Computed values

DFT (PBEsol) predicts that Pb2Y2ZnW2O12 (R-3) (+0.5% biaxial strain in the (0001) plane) has a direction-averaged hole mass m_h (harmonic mean) of 0.949 m0, an E_strained − E_unstrained of 0.465 meV atom⁻¹ and a half-trace of the in-plane stress tensor (compression negative) of 1.438 GPa.

AM05 gives KSrAs (P4/nmm) a direction-averaged hole mass m_h (harmonic mean) of 0.884 m0.

r2SCAN meta-GGA gives Ba5Sb2OTe (P4/mmm, No. 123) (in the unit cell of Ba5Sb2OSe) a direction-averaged hole mass m_h (harmonic mean) of 0.265 m0.

DFT (PBEsol) gives Hf4Rh4Sb3As (P-43m) (on the lattice of Ti4Rh4Sb3As) a direction-averaged hole mass m_h (harmonic mean) of 0.382 m0.

DFT-LDA gives CS2 (carbon disulphide) (Pbcn, No. 60) a direction-averaged hole mass m_h (harmonic mean) of 0.839 m0.

rev-vdW-DF2 gives SnO (I4/m) (+1.2% biaxial strain in the (100) plane) a direction-averaged hole mass m_h (harmonic mean) of 1.068 m0, an E_strained − E_unstrained of 0.727 meV atom⁻¹ and a half-trace of the in-plane stress tensor (compression negative) of 0.544 GPa.

r2SCAN+D3(BJ) gives C4H4N8O2 (P21/c) (+2.4% uniaxial strain along [001], other dimensions held) (remark: doubtful) a direction-averaged hole mass m_h (harmonic mean) of 3.579 m0.

DFT (PBEsol) gives MgAgAlSe3 (Cm) (-1% uniaxial strain along [010]) a direction-averaged hole mass m_h (harmonic mean) of 0.844 m0, an E_strained − E_unstrained of 0.403 meV atom⁻¹ and a uniaxial stress (tension positive) of -0.492 GPa.

r2SCAN+D4 gives ordered Mg0.5Zn0.5GaAlO4 (Imm2, No. 44) ((001) in-plane biaxial strain of -1.5%) (remark: doubtful) a direction-averaged hole mass m_h (harmonic mean) of 1.642 m0.

r2SCAN+D3(BJ) predicts that C16H24B2P2 (P-1, No. 2) (at 0.5 GPa) has a direction-averaged hole mass m_h (harmonic mean) of 1.889 m0.

r2SCAN meta-GGA predicts that LaAlF6 (Fm-3m) (+2% uniaxial strain along [110]) (remark: doubtful) has a direction-averaged hole mass m_h (harmonic mean) of 5.706 m0.

DFT (PBEsol) predicts that Ga2Al2AsSb3 (Fmm2) (Amm2 order) (remark: doubtful: the gap is so narrow that the bands may be inverted) has a direction-averaged hole mass m_h (harmonic mean) of 0.120 m0.

BEEF-vdW gives cadmium beryllium selenide (Cd3BeSe4) (R3m, No. 160) a direction-averaged hole mass m_h (harmonic mean) of 0.239 m0.

WC gives Li3AgCl4 (R3m) a direction-averaged hole mass m_h (harmonic mean) of 2.180 m0, a polycrystalline shear modulus in the Voigt-Reuss-Hill approximation of 4.25 GPa, a Young's modulus E in the Hill approximation of 12.13 GPa, an elastic modulus C11 of 31.49 GPa and an elastic modulus C12 of 23.00 GPa.

r2SCAN+D3(BJ) predicts that AlBr2I (C2/m, No. 12) (remark: doubtful) has a direction-averaged hole mass m_h (harmonic mean) of 1.556 m0.

DFT-LDA predicts that C10H10Br2N2 (P-1) (at 1 GPa) has a direction-averaged hole mass m_h (harmonic mean) of 2.857 m0.